When Sr₃CaIr₂O₉ in P2₁/c, monoclinic is calculated with r²SCAN (remark: may be too low, without LO-TO splitting), the highest phonon frequency ω_max is 767 cm⁻¹. When ThRu₂Si₂ in I4/mmm, tetragonal is calculated with r²SCAN, the highest phonon frequency ω_max is 394 cm⁻¹, the mean phonon frequency is 228 cm⁻¹, the Debye temperature from the mean phonon frequency is 437 K, the max. phononic bandgap width is 90 cm⁻¹, the zero-point energy is 42.3 meV per atom and the specific isochoric heat capacity c_v at T = 298 K is 0.226 J g⁻¹ K⁻¹. We ran r2SCAN+rVV10 on ordered MoTe₀.₅Se₀.₅S in P3m1, trigonal (remark: may be too low, without LO-TO splitting) and found that its highest phonon frequency ω_max is 452 cm⁻¹. We ran r²SCAN on Ba₂CrN₃ in P1̄, triclinic and found that its highest phonon frequency ω_max is 866 cm⁻¹, its highest zone-center longitudinal optical phonon frequency is 864 cm⁻¹, its mean phonon frequency is 317 cm⁻¹, its Debye temperature from the mean phonon frequency is 609 K, its max. phononic bandgap width is 143 cm⁻¹ and its zero-point energy is 59.0 meV per atom. We ran r²SCAN on Zn₃Ta₂O₈ in C2/c, monoclinic and found that its highest phonon frequency ω_max is 831 cm⁻¹, its mean phonon frequency is 355 cm⁻¹, its Debye temperature from the mean phonon frequency is 681 K, its max. phononic bandgap width is 0 cm⁻¹, its zero-point energy is 66.0 meV per atom and its specific isochoric heat capacity c_v at T = 298 K is 0.361 J g⁻¹ K⁻¹. When AgZnNi₂F₈ in C2/m, monoclinic is calculated with r2SCAN+U, the highest phonon frequency ω_max is 548 cm⁻¹, the highest zone-center longitudinal optical phonon frequency is 548 cm⁻¹, the mean phonon frequency is 258 cm⁻¹, the Debye temperature from the mean phonon frequency is 496 K, the max. phononic bandgap width is 0 cm⁻¹ and the zero-point energy is 48.1 meV per atom. When MgNi₂O₃ in P3̄m1, trigonal is calculated with r2SCAN+U, the highest phonon frequency ω_max is 667 cm⁻¹, the highest zone-center longitudinal optical phonon frequency is 654 cm⁻¹, the mean phonon frequency is 351 cm⁻¹, the Debye temperature from the mean phonon frequency is 673 K, the max. phononic bandgap width is 0 cm⁻¹ and the zero-point energy is 65.3 meV per atom. We ran r²SCAN on Ba₂Ir₃O₉ in I23, cubic (remark: may be too low, without LO-TO splitting) and found that its highest phonon frequency ω_max is 666 cm⁻¹. When CuHg₂BS₄ in I4̄, tetragonal is calculated with r²SCAN, the highest phonon frequency ω_max is 622 cm⁻¹, the highest zone-center longitudinal optical phonon frequency is 613 cm⁻¹, the mean phonon frequency is 234 cm⁻¹, the Debye temperature from the mean phonon frequency is 449 K, the max. phononic bandgap width is 175 cm⁻¹ and the zero-point energy is 43.6 meV per atom. We ran r²SCAN on ordered Sc₀.₁₂₅Ga₀.₈₇₅N in Cm, monoclinic and found that its highest phonon frequency ω_max is 740 cm⁻¹, its highest zone-center longitudinal optical phonon frequency is 740 cm⁻¹, its mean phonon frequency is 412 cm⁻¹, its Debye temperature from the mean phonon frequency is 790 K, its max. phononic bandgap width is 150 cm⁻¹ and its zero-point energy is 76.6 meV per atom. We ran r²SCAN on Mn₂CrSe₃S in Cm, monoclinic and found that its highest phonon frequency ω_max is 307 cm⁻¹, its mean phonon frequency is 168 cm⁻¹, its Debye temperature from the mean phonon frequency is 322 K, its max. phononic bandgap width is 20 cm⁻¹, its zero-point energy is 31.2 meV per atom and its specific isochoric heat capacity c_v at T = 298 K is 0.381 J g⁻¹ K⁻¹. We ran r²SCAN on NaPb₂IO₆ in P2₁/c, monoclinic and found that its highest phonon frequency ω_max is 706 cm⁻¹, its mean phonon frequency is 302 cm⁻¹, its Debye temperature from the mean phonon frequency is 579 K, its max. phononic bandgap width is 97 cm⁻¹, its zero-point energy is 56.1 meV per atom and its specific isochoric heat capacity c_v at T = 298 K is 0.304 J g⁻¹ K⁻¹.